DFT results

triclinic NbS$_2$F$_2$ in P-1, free-standing 2D crystal, 2 layers by rVV10 -> electron affinity (EA) 4.03 eV
monoclinic Ag2Se4Tl2U in C2/m, no. 12, (010) face, thickness t = 6.3 Å by DFT-LDA (remark: doubtful) -> work function Φ 4.70 eV
tetragonal CdBaAsF(100) slab in P4/nmm, 8.8 Å film by PET-MAD-S 1.6 (machine-learned potential) -> surface energy γ 0.68 J m-2
orthorhombic Pt$_6$Al$_6$Nb$_3$Ti in Pmm2 by DFT (PBEsol) -> N(E) within ~0.4 eV of E$_F$ 0.654 states/eV per atom, polycrystalline shear modulus in the Voigt-Reuss-Hill approximation 81.71 GPa, Hill-averaged Young's modulus 213.4 GPa, maximum zone-centre phonon frequency ω$_{max}$ of the modelled cell 339.4 cm-1, energy relative to the composition-weighted average of Nb$_2$Al$_3$Pt$_3$ and Ti$_2$Al$_3$Pt$_3$ in their Pmmn forms -8.214 meV per atom, ν (Hill average) 0.306
rhombohedral AgRbF$_2$(10-10) slab in R-3m, 7.1 Å film by HSE03 -> IP 5.96 eV
orthorhombic ZnMg$_4$Sr in Pmma, neutral Mg antisite on the Sr site, 48-atom cell by HSE06 hybrid DFT -> N(E) within ~0.4 eV of E$_F$ 0.405 states/eV per atom
OsAl in Pm-3m, (110) surface, 8.5 Å film by optB88-vdW -> surface energy γ 2.50 J m-2
MoVPtSe$_6$, neutral Mo antisite on the Se site (next to 2 Mo and 1 Pt) in a sheet, 27-atom cell, from the pure elements by MS-PBEl (remark: doubtful: it includes the strain energy of another functional's geometry) -> defect formation enthalpy ΔH$_f$ 3.62 eV